Computed values

PbSn3Se2S2 [Cmmm, no. 65] was studied in PET-OMat-S (machine-learned potential) (remark: doubtful: the cell and its end members may not have kept one structure), where its formation energy referenced to the Cmmm phases of PbSn3Se4 and PbSn3S4 equals 17.55 meV/atom.